PBE gives Ga2PbO4 [Cc, no. 9] (-0.75% (001) biaxial strain) (remark: doubtful) a harmonic mean of the directional hole effective masses of 2.485 mₑ. PBE predicts that MgZnSe2 [P3m1] has a harmonic mean of the directional hole effective masses of 0.385 mₑ. PBEsol predicts that SnGeHf2O8 [Cmm2, no. 35] has a harmonic mean of the directional hole effective masses of 1.776 mₑ. PBEsol gives Zn4GeSiO8 [I-4, no. 82] (remark: doubtful) a harmonic mean of the directional hole effective masses of 2.946 mₑ. revTPSS gives MgCdC2S6 [R-3, no. 148] (under biaxial strain of +1% in the (0001) plane, other dimensions fixed) a harmonic mean of the directional hole effective masses of 1.102 mₑ. GFN1-xTB (tight binding) predicts that ordered W0.5Mo0.5Se2 [P-3m1, no. 164] (pressure: 3 GPa) has a harmonic mean of the directional hole effective masses of 0.684 mₑ. rev-vdW-DF2 gives WO2Br2 [Pmma] a harmonic mean of the directional hole effective masses of 1.148 mₑ. PBE predicts that Zn2MgO3 [P3m1, no. 156] (+3% (0001) biaxial strain) has a harmonic mean of the directional hole effective masses of 0.830 mₑ, an energy difference ΔE with respect to the unstrained lattice of 12.96 meV per atom and an average in-plane stress (σxx + σyy)/2 (tensile > 0) of 5.411 GPa. GLLB-SC predicts that MgBaF2I2 [Cm, no. 8] (remark: doubtful) has a harmonic mean of the directional hole effective masses of 1.048 mₑ. PBEsol predicts that Li2TaNbO6 [R3] has a harmonic mean of the directional hole effective masses of 2.056 mₑ. WC predicts that CuBiNF [P3m1] has a harmonic mean of the directional hole effective masses of 2.359 mₑ, a C11 of 94.78 GPa, a C12 of 50.22 GPa, a C13 of 40.19 GPa and a C33 of 99.90 GPa. LDA gives PbSbAsO6 [P-31c, no. 163] a harmonic mean of the directional hole effective masses of 0.638 mₑ.